Calculated properties

| crystal | system | method | remark | result |
|---|---|---|---|---|
| Al_Hf in an amorphous HfO2/amorphous SiO2 stack between TiN(001) electrodes with 1.7 excess O per nm² | 9.3 Å from the electrode's outer plane at interface 1 (with the amorphous HfO2) and 2.9 Å from the boundary between the oxides, in the amorphous HfO2, at a site bonded to 7 O, 8.6×10¹³ per cm² | r2SCAN | one site in one model; includes a wider rearrangement of the stack; not checked against measurements | E_f at the electrode Fermi level, relative to fcc Al and hcp Hf 0.37 eV |
| La on Ti's site in a stack of monoclinic HfO2(010) between TiN(001) electrodes with 7.5 more O per nm² | in the interfacial atomic layer of the electrode at interface 1, 5 N and 1 O nearest neighbours, areal density 9.4×10¹³ cm⁻² | r2SCAN | one site in one model; not checked against measurements | E_form at the electrode E_F vs. dhcp La and hcp Ti 0.31 eV |